Simulation summary

[rSCAN] Ni3Cu3Sn2 (space group Amm2, no. 38): calculated energy band gap = 0.00 eV